Calculated properties

Crystal & Symmetry & Theory & Result \\
\hline
Nd4Si3S12 & R3c & r2SCAN & minimum silicon–sulfur bond distance d_min 2.11 angstrom; minimum neodymium–sulfur bond distance d_min 2.86 angstrom \\
tetragonal IrPtZn5 intermetallic & P4/mmm, tetragonal & r2SCAN & minimum iridium–zinc bond distance d_min 2.54 angstrom; nearest-neighbour Zn–Zn distance 2.61 angstrom; minimum platinum–zinc bond distance d_min 2.64 angstrom \\
hexagonal magnesium titanium gallium carbide MgTi4GaC2 & P-6m2, hexagonal & r2SCAN & minimum titanium–carbon bond distance d_min 2.10 angstrom; minimum titanium–gallium bond distance d_min 2.83 angstrom; nearest-neighbour Mg–Mg distance 3.08 angstrom \\
orthorhombic ThCo intermetallic & Cmcm, orthorhombic & r2SCAN & minimum thorium–cobalt bond distance d_min 2.74 angstrom \\
tetragonal Ta4Rh5Ir4 intermetallic & I4/m, tetragonal & r2SCAN & minimum tantalum–rhodium bond distance d_min 2.65 angstrom; minimum tantalum–iridium bond distance d_min 2.67 angstrom \\
monoclinic calcium thorium uranium nitride Ca3Th2UN6 & C2/m, monoclinic & r2SCAN & minimum uranium–nitrogen bond distance d_min 2.32 angstrom; minimum thorium–nitrogen bond distance d_min 2.48 angstrom; minimum calcium–nitrogen bond distance d_min 2.56 angstrom \\
CaPt2ZnGa & I-4m2 & r2SCAN & minimum platinum–gallium bond distance d_min 2.54 angstrom; minimum platinum–zinc bond distance d_min 2.54 angstrom; minimum calcium–platinum bond distance d_min 3.15 angstrom \\
hexagonal Hf3Rh2Sn3 intermetallic & P-62m, hexagonal & r2SCAN & minimum hafnium–rhodium bond distance d_min 2.82 angstrom; minimum rhodium–tin bond distance d_min 2.84 angstrom \\
hexagonal europium copper arsenide EuCuAs & P6_3/mmc, hexagonal & r2SCAN & minimum copper–arsenic bond distance d_min 2.42 angstrom; minimum europium–copper bond distance d_min 3.19 angstrom \\
monoclinic potassium sodium yttrium fluoride KNaYF5 & C2/c, monoclinic & r2SCAN & minimum yttrium–fluorine bond distance d_min 2.15 angstrom; minimum sodium–fluorine bond distance d_min 2.16 angstrom; minimum potassium–fluorine bond distance d_min 2.69 angstrom \\
tetragonal barium copper zinc germanide Ba2CuZn3Ge4 & P-4m2, tetragonal & r2SCAN & minimum copper–germanium bond distance d_min 2.59 angstrom; minimum zinc–germanium bond distance d_min 2.59 angstrom; minimum barium–germanium bond distance d_min 3.42 angstrom \\
Ca2LaIr2 & Immm & r2SCAN & nearest-neighbour Ir–Ir distance 2.59 angstrom; minimum lanthanum–iridium bond distance d_min 2.84 angstrom; minimum calcium–iridium bond distance d_min 3.12 angstrom \\